First-principles data

| Formula | Space group | System | Method | Remark | Result |
|---|---|---|---|---|---|
| BaLa2Ir | R-3m | +1% biaxial strain in the (0001) plane | vdW-DF-cx | - | calculated energy band gap 0.00 eV |
| MnNiGe | P63/mmc, hexagonal | - | DFT-LDA | - | net magnetic moment μ 0.79 μ_B/atom |
| FePdS2 | P-6m2, hexagonal | -2% uniaxial strain along [0001] | OFR2 | - | calculated energy band gap 0.00 eV |
| Y2Ag2In3 | C2/m, monoclinic | - | PET-OMat-S (machine-learned potential) | without LO-TO splitting | ω_max(Γ) 152 cm-1 |
| ScGa6As7 | R3m, rhombohedral | - | PET-OMat-S+D3(BJ) (machine-learned potential) | - | cell volume per atom 23.6 Å³ per atom |
| Hf2Ti2Mn3Ir | Pmmm, orthorhombic | +1.6% biaxial strain in the (100) plane | BEEF-vdW | - | net magnetic moment μ 0.14 μ_B/atom |
| SrPtF6 | Fm-3m, cubic | +3% biaxial strain in the (001) plane | DFT-LDA | doubtful | conduction-band effective mass 1.49 m_0 |
| Ga2AlAsN2 | C2221, orthorhombic | - | GGA-PBEsol | - | min. optical phonon freq. at Γ (imag. as negative) 111.0 cm-1 |